Simulation summary

rhombohedral strontium rhodium ruthenium oxide Sr2RhRuO6 (R-3) by DFT-r2SCAN -> computed energy band gap 0.17 eV
21H-silicon carbide by DFT-r2SCAN (remark: signs depend on the cell's orientation) -> NLO coefficient d33 10.8 pm/V, NLO coefficient d31 -5.68 pm/V, NLO coefficient d22 1.13 pm/V
defect chalcopyrite mercury gallium selenide, n-type conduction by r2SCAN + spin-orbit coupling -> peak τ-scaled power factor σS²/τ at 300 K 1.6 ×10¹⁰ W/(m K² s), peak τ-scaled power factor σS²/τ at 600 K 5.5 ×10¹⁰ W/(m K² s), peak τ-scaled power factor σS²/τ at 900 K 14 ×10¹⁰ W/(m K² s)
rhombohedral cesium calcium magnesium fluoride Cs4CaMg3F12 (R-3m) by DFT-r2SCAN -> highest polar longitudinal optical phonon frequency 550 1/cm
rhombohedral bismuth (R-3m), n-type conduction by HSE06 + spin-orbit coupling -> S (900 K, doping 1e+18 cm⁻³) -25 μV K⁻¹, S (900 K, doping 1e+19 cm⁻³) -37 μV K⁻¹, S (900 K, doping 1e+20 cm⁻³) -103 μV K⁻¹, S (900 K, doping 1e+21 cm⁻³) -120 μV K⁻¹
monoclinic barium bismuth oxide Ba2BiO4 (C2) by DFT-r2SCAN (remark: signs depend on the cell's orientation) -> piezoelectric modulus e34 0.04 C/m², piezoelectric modulus e36 -0.08 C/m²
AlIrBr6 (C2) by r2SCAN+rVV10 (remark: without LO-TO splitting) -> top zone-centre optical mode 303 1/cm
monoclinic GeSi2As3 (C2/m) by r2SCAN + spin-orbit coupling (remark: The undoped crystal's own electrons and holes change the coefficient by 10 μV/K or more up to 10¹⁸ per cm³ at 900 K, and the second set's often at heavier doping and lower temperature too. Those values hang on the gap, and on giving electrons and holes the same relaxation time. r2SCAN usually makes a gap too narrow. HSE06 gives these bands a gap of 1.24 eV) -> σ/τ (undoped, 600 K) 0.0014 ×10¹⁸ per Ω m s, σ/τ (undoped, 900 K) 0.044 ×10¹⁸ per Ω m s
orthorhombic Zn2PN3 (Cmc21), Zn 2p core-level photoemission, reference: zinc, in space group 194 by DFT-r2SCAN -> binding energy below the valence band edge 1020.56 eV, core-level binding energy shift -1.24 eV, core-level binding energy shift due to initial-state effects -2.78 eV, final-state screening contribution to the chemical shift 1.55 eV
half-Heusler titanium cobalt antimonide (F-43m), n-type conduction by HSE06 + spin-orbit coupling -> peak τ-scaled power factor σS²/τ at 300 K 17 ×10¹⁰ W/(m K² s), peak τ-scaled power factor σS²/τ at 600 K 46 ×10¹⁰ W/(m K² s), peak τ-scaled power factor σS²/τ at 900 K 75 ×10¹⁰ W/(m K² s)
orthorhombic LaZn4 intermetallic (Cmcm) by DFT-r2SCAN -> Drude plasma frequency in the a direction 3.6 eV, b-axis plasma energy 3.6 eV, Drude plasma energy ħω_p in the c direction 4.3 eV
LaOSe (Cmce), electrons by r2SCAN + spin-orbit coupling (remark: The undoped crystal's own electrons and holes change the coefficient by 10 μV/K or more up to 10¹⁹ per cm³ at 900 K, and the second set's often at heavier doping and lower temperature too. Those values hang on the gap, and on giving electrons and holes the same relaxation time. r2SCAN usually makes a gap too narrow. HSE06 gives these bands a gap of 1.38 eV) -> S (600 K, doping 1e+18 cm⁻³) -759 μV K⁻¹, S (600 K, doping 1e+19 cm⁻³) -564 μV K⁻¹, S (600 K, doping 1e+20 cm⁻³) -365 μV K⁻¹, S (600 K, doping 1e+21 cm⁻³) -164 μV K⁻¹
monoclinic lanthanum diarsenide (LaAs2) (P21/c) by r2SCAN+rVV10 -> percent change in lattice parameter a per 1% change in volume 0.32, percentage b-axis strain at 1% volumetric strain 0.39, % change in c per 1% change in cell volume 0.29
tetragonal zirconium tin oxide Zr3SnO8 (I-42m), p-type conduction by HSE06 + spin-orbit coupling -> S (900 K, doping 1e+18 cm⁻³) 882 μV K⁻¹, S (900 K, doping 1e+19 cm⁻³) 684 μV K⁻¹, S (900 K, doping 1e+20 cm⁻³) 486 μV K⁻¹, S (900 K, doping 1e+21 cm⁻³) 290 μV K⁻¹
monoclinic Ca2Sb2S5 (P21/c), n-type conduction by r2SCAN + spin-orbit coupling -> S (300 K, doping 1e+18 cm⁻³) -551 μV K⁻¹, S (300 K, doping 1e+19 cm⁻³) -353 μV K⁻¹, S (300 K, doping 1e+20 cm⁻³) -161 μV K⁻¹, S (300 K, doping 1e+21 cm⁻³) -13 μV K⁻¹
γ-molybdenum monocarbide (P-6m2) by r2SCAN + spin-orbit coupling (remark: The undoped crystal's own electrons and holes change the coefficient by 10 μV/K or more up to 10²¹ per cm³ at 300 K, up to 10²¹ at 600 K and up to 10²¹ at 900 K, and the second set's often at heavier doping and lower temperature too. Those values hang on the overlap, and on giving electrons and holes the same relaxation time. r2SCAN can close a real gap. HSE06 gives these bands no gap) -> Seebeck coefficient along a at zero doping and T = 300 K 6 μV K⁻¹, Seebeck coefficient along a at zero doping and T = 600 K 11 μV K⁻¹, Seebeck coefficient along a at zero doping and T = 900 K 16 μV K⁻¹, undoped thermopower at 300 K with ∇T along c 6 μV K⁻¹, undoped thermopower at 600 K with ∇T along c 12 μV K⁻¹, undoped thermopower at 900 K with ∇T along c 19 μV K⁻¹
monoclinic CuCr(PO4)2 (P21/m) by DFT-HSE06 -> electronic contribution to the dielectric constant 9.26, refr. index 3.04, birefringence 1.026, below-bandgap Fresnel reflectance 0.255, electronic polarisability 22.3 Å³ per formula unit
Sr4CrTaO8 (Cmmm), at 300 K by r2SCAN+U -> median phonon mean free path for heat conduction 19 nm, median group velocity of heat-carrying phonons 3.1 km/s, τ_median of heat-conducting phonons 6.0 ps
MgGaAlTe4 (I-4) by HSE06 + spin-orbit coupling -> intrinsic carrier concentration at 900 K 4.1e+14 cm^-3
monoclinic copper indium fluoride CuInF5 (C2/c) by DFT-r2SCAN (remark: without LO-TO splitting) -> top zone-centre optical mode 586 1/cm
AlVMoO7 (Pnma), holes by HSE06 + spin-orbit coupling -> S (900 K, doping 1e+18 cm⁻³) 816 μV K⁻¹, S (900 K, doping 1e+19 cm⁻³) 618 μV K⁻¹, S (900 K, doping 1e+20 cm⁻³) 420 μV K⁻¹, S (900 K, doping 1e+21 cm⁻³) 227 μV K⁻¹
La3Pt4Zn4 (Immm), Pt 4f core level, reference: platinum, in space group 225 by DFT-r2SCAN -> binding energy relative to the Fermi level 71.69 eV, core-level binding energy shift 0.62 eV, core-level binding energy shift due to initial-state effects -0.13 eV, final-state screening contribution to the chemical shift 0.75 eV
beta-TeO2 (Pbca), holes by r2SCAN + spin-orbit coupling -> S (900 K, doping 1e+18 cm⁻³) 659 μV K⁻¹, S (900 K, doping 1e+19 cm⁻³) 461 μV K⁻¹, S (900 K, doping 1e+20 cm⁻³) 267 μV K⁻¹, S (900 K, doping 1e+21 cm⁻³) 99 μV K⁻¹
HgZn(SeCN)4 (I-4) by DFT-r2SCAN -> average second-order on-site IFC of Hg atoms 68 N/m, average second-order on-site IFC of Zn atoms 178 N/m, average second-order on-site IFC of C atoms 738 N/m, average second-order on-site IFC of N atoms 672 N/m, average second-order on-site IFC of Se atoms 167 N/m